Simulation summary

Within PBEsol, cubic Sr$_2$ZnMoO$_6$ ((110) in-plane biaxial strain of +0.75%) is found to have an energy relative to the unstrained cell of 0.983 meV/atom and a mean in-plane stress, positive in tension of 1.889 GPa.
Cd$_4$Hg$_2$S$_3$Se$_3$ (space group P3m1) was studied in Stillinger-Weber (force field), where its lowest optical phonon at the zone centre (negative if imaginary) equals 31.45 cm⁻¹.
Within WC, a sheet of Zn2SSe (remark: without LO-TO splitting) is found to have a highest zone-center phonon frequency of 271 cm⁻¹.
Na$_2$MnCoAs$_2$ (space group P$\bar{4}$m2) ((110) in-plane biaxial strain of +1.6%) was studied in PBEsol (remark: doubtful), where its lattice constant a equals 3.907 Å, its lattice constant c equals 7.101 Å, its density equals 4.747 g/cm³, its mean distance to the nearest neighbour equals 2.570 Å, its shortest distance from Mn to its first shell of neighbours equals 2.380 Å and its longest distance from Mn to its first shell of neighbours equals 2.380 Å.
Pb4SeTe3 (space group P4/mmm) was studied in PBEsol, where its elastic constant C33 equals 124.8 GPa, its elastic constant C44 equals 14.94 GPa, its Poisson's ratio (Hill average) equals 0.254, its longitudinal speed of sound in a polycrystal equals 3.163 km/s, its transverse speed of sound in a polycrystal equals 1.817 km/s and its elastic Debye temperature equals 188.8 K.
famatinite-type Ga$_3$AlAs$_4$ was studied in PBEsol, where its volume equals 23.0 Å³ per atom.
Within PET-OMat-S (machine-learned potential), GaInSb$_2$ (space group P3m1) is found to have a bulk modulus of 39 GPa.
Within PBE, a sheet of HfZrSe4 (-2.4% uniaxial strain in its plane, at right angles to a shortest lattice vector) is found to have a calculated band gap of 0.16 eV.
MoVS$_4$ (space group P$\bar{6}$m2) was studied in rev-vdW-DF2, where its density of states within about 0.2 eV of the Fermi level equals 0.331 states/eV per atom, its spin polarisation near the Fermi level equals -34.23 % and its largest spin moment on one atom equals 0.678 μB.
Ba2SI2 (space group Ibam) (+1.5% uniaxial strain along [010]) was studied in PET-MAD-S 1.6 (machine-learned potential), where its energy relative to the unstrained cell equals 0.828 meV/atom and its uniaxial stress, positive in tension equals 0.394 GPa.
Within PBE+D3(BJ), Mg$_3$Zn$_5$O$_8$ (space group P3m1) is found to have a calculated smallest direct gap of 1.395 eV.
Within r2SCAN, BST 50/50 (space group Fm$\bar{3}$m) is found to have a lattice constant a of 7.915 Å, a density of 5.582 g/cm³, a mean distance to the nearest neighbour of 2.143 Å, a shortest distance from Ba to its first shell of neighbours of 2.798 Å and a longest distance from Ba to its first shell of neighbours of 2.798 Å.
CuCo$_2$AlO$_4$ (space group C2/m) ((001) in-plane biaxial strain of +1%) was studied in PBE, where its lattice constant a equals 11.72 Å, its lattice constant b equals 2.909 Å, its lattice constant c equals 4.932 Å, its density equals 5.443 g/cm³, its mean distance to the nearest neighbour equals 1.903 Å and its shortest distance from Al to its first shell of neighbours equals 1.885 Å.
Bi$_4$AsTe$_4$I (space group C2/m) ((100) in-plane biaxial strain of +2%) was studied in PBE+D3(BJ), where its longest distance from I to its first shell of neighbours equals 3.335 Å and its strain normal to the (100) plane equals -2.345 %.
Sr$_2$RuNbO$_6$ (space group I4/m) ((001) in-plane biaxial strain of -1%) was studied in MACE-MPA-0 (machine-learned potential), where its energy relative to the unstrained cell equals 1.752 meV/atom and its mean in-plane stress, positive in tension equals -2.186 GPa.
Si$_2$CO$_6$ (space group C222) (pressure: 7.5 GPa) was studied in PBEsol, where its mean electron effective mass equals 0.55 electron masses.